First-principles data

BaMgFe₄O₇ in Cc; derived from the RPA on the spins' coupling (on r2SCAN+U's orbitals); energy gain of the best antiparallel spin arrangement over parallel alignment in the random phase approximation: 155 meV per magnetic atom
SrCaFe₄O₇ in Cc; derived from the RPA on the spins' coupling (on r2SCAN+U's orbitals); energy gain of the best antiparallel spin arrangement over parallel alignment in the random phase approximation: 121 meV per magnetic atom
popovite (Cu₅O₂(AsO₄)₂); derived from the RPA on the spins' coupling (on r2SCAN+U's orbitals); energy gain of the best antiparallel spin arrangement over parallel alignment in the random phase approximation: 9.9 meV per magnetic atom
namansilite (NaMnSi₂O₆); derived from the RPA on the spins' coupling (on r2SCAN+U's orbitals) (remark: too small to rank the orders); energy gain of the best antiparallel spin arrangement over parallel alignment in the random phase approximation: 1.7 meV per magnetic atom
Magnéli phase V₉O₁₇; derived from the RPA on the spins' coupling (on r2SCAN+U's orbitals) (remark: too small to rank the orders); energy gain of the best antiparallel spin arrangement over parallel alignment in the random phase approximation: -1 meV per magnetic atom